Simulation summary

a-InGaZnO4, Zn atom (neighbours O at 1.85, 1.93, 2.00 and 2.11 Å; nearest metal Ga at 2.74 Å; 2.32 Å from the defect) at interstitial H (charge +1; as a hydroxyl; nearest metals Zn at 2.3 Å, In at 2.5 Å, In at 2.6 Å, Ga at 2.8 Å and Zn at 3.0 Å)
functional: r²SCAN
remark: such values missed their lab check; a learned potential made the glass; the sign means little, as η is near 1
quadrupole coupling C_Q of ⁶⁷Zn: 31.7 MHz
field-gradient asymmetry η: 0.97